Simulation summary

## Hf$_6$Sn$_3$C$_4$ (hafnium tin carbide) in P6$_3$/mmc, (0001)-oriented surface
DFT (r2SCAN) results
work function φ: 5.15 eV

## Ra-Co-Al compound RaCoAl$_4$ in Pmma, (001)-oriented surface, spin polarization neglected
DFT (r2SCAN) results
work function φ: 1.69 eV

## Li-Ta-Os compound LiTa$_3$Os$_4$ in P4/mmm, (312)-oriented surface
DFT (r2SCAN) results
work function φ: 4.06 eV

## LaTiGe3 in P63/mmc, (10-10) surface
DFT (r2SCAN) results
work function φ: 4.09 eV

## ZrZnAlGe in I-4m2, (112) surface
DFT (r2SCAN) results
work function φ: 3.81 eV

## Ca-Nb-Ga compound CaNb$_2$Ga$_4$ in I4/mmm, (101)-oriented surface
DFT (r2SCAN) results
work function φ: 3.15 eV

## SrLa$_2$Al$_3$O$_9$ (strontium lanthanum aluminum oxide) in P4/mmm, (201)-oriented surface
DFT (r2SCAN) results
work function φ: 5.10 eV

## VMnCo2 in Fm-3m, (110) surface
DFT (r2SCAN) results
work function φ: 4.72 eV

## Co-Al compound CoAl$_6$ in Cmcm, (221)-oriented surface, spin polarization neglected
DFT (r2SCAN) results
work function φ: 4.29 eV

## TiZnSb$_2$ (titanium zinc antimonide) in I$\bar{4}$2d, (100)-oriented surface
r2SCAN+rVV10 results
work function φ: 4.64 eV

## Rh-Ag-In compound Rh$_4$AgIn$_5$ in P4/m, (121)-oriented surface
r2SCAN+rVV10 results
work function φ: 4.69 eV

## Mo-Ni-Bi compound MoNiBi$_4$ in P2$_1$2$_1$2, (101)-oriented surface
r2SCAN+rVV10 results
work function φ: 4.13 eV

## MgScTa$_2$N$_4$ (magnesium scandium tantalum nitride) in P$\bar{3}$m1, (10$\bar{1}$3)-oriented surface
DFT (r2SCAN) results
work function φ: 3.36 eV

## Ba-Bi compound Ba$_5$Bi$_3$ in P6$_3$/mcm, (0001)-oriented surface
r2SCAN+rVV10 results
work function φ: 1.66 eV

## Co5Ni2Pt5 in P-1, (12-1) surface
DFT (r2SCAN) results
work function φ: 5.05 eV

## CrZr2VN4 in P63/mmc, (10-10) surface
DFT (r2SCAN) results
work function φ: 2.91 eV

## Co-Ir compound CoIr$_2$ in P$\bar{3}$m1, (01$\bar{1}$1)-oriented surface
DFT (r2SCAN) results
work function φ: 5.32 eV

## Ta-Pt-Be compound TaPt$_5$Be in P4/mmm, (001)-oriented surface
DFT (r2SCAN) results
work function φ: 5.09 eV

## Os3AlSi2 in P-3m1, (11-20) surface
DFT (r2SCAN) results
work function φ: 5.04 eV

## Y$_6$Hf$_{12}$Ga$_4$N$_9$ (yttrium hafnium gallium nitride) in C2/m, (20$\bar{1}$)-oriented surface
DFT (r2SCAN) results
work function φ: 3.04 eV

## W$_2$Si (tungsten silicide) in P4$_2$/mnm, (100)-oriented surface
DFT (r2SCAN) results
work function φ: 4.76 eV

## L12 NbRu$_3$ in Pm$\bar{3}$m, (221)-oriented surface
DFT (r2SCAN) results
work function φ: 4.35 eV

## B2 MnNi, (110)-oriented surface
DFT (r2SCAN) results
work function φ: 4.59 eV

## Ho-Al compound HoAl$_3$ in P6$_3$/mmc, (10$\bar{1}$1)-oriented surface
DFT (r2SCAN) results
work function φ: 4.05 eV